transition-state theory on r²SCAN+rVV10 predicts that HfCl4 adsorbed on a full inhibitor layer of methanethiol (bound by MeSH + OH* → CH3S* + H2O; 3.3 per nm²), less one molecule per cell, on amorphous HfO₂ surface bearing 6.7 OH groups per nm² (1.19 nm² cell, gas at 10 Pa) (remark: not checked against measurements; one patch of a glass that a learned potential made; with estimated vibrations) has a log₁₀ of the equilibrium fractional surface coverage of the undissociated molecule at 250 °C, reactions excluded of 0.0.